## Cr8TiMo7F48 (space group R-3)
r2SCAN+U results
magnetic moment per atom: 0.1 μB per atom

## K2Hg3Ge2Se8 (space group Aea2), (001) surface
r2SCAN+rVV10 results
remark: may be polar
E_surf: 0.4 J m⁻²

## Ba15SnO4F24 (space group Cm), (201) surface
r2SCAN results
E_surf: 0.4 J m⁻²

## CaLa3Fe4O12 (space group Pm)
r2SCAN results
formation energy from the elements: -2.7 eV/atom